DFT results

r2SCAN ΔSCF on r2SCAN+rVV10 geometries run on α-cristobalite SiO₂(101) slab with single (Q3) silanols at a coverage of 4.9 nm⁻², surface O atom (bonded to Si, and to Si of the adsorbate; level with the adsorbate-free surface's top heavy atom) beside the adsorbed product of the step O-SiH(NMe2)2* + H → O-SiH(NMe2)(NMeCH2)* + H2 (earlier: SiH(NMe2)3 binds at O-H and loses NMe2 as HNMe2), 0.61 nm⁻² coverage (remark: its lab check passed, but had no case like this; the product may have lower forms) finished: O 1s binding energy (referenced to the vacuum level of the adsorbate-free surface, calibrated to one measured line) = 537.60 eV, XPS chemical shift of O 1s from the substrate component = -0.38 eV, O 1s initial-state shift vs. the substrate line = -0.26 eV, final-state (screening) contribution to the O 1s binding energy shift from the substrate line = -0.12 eV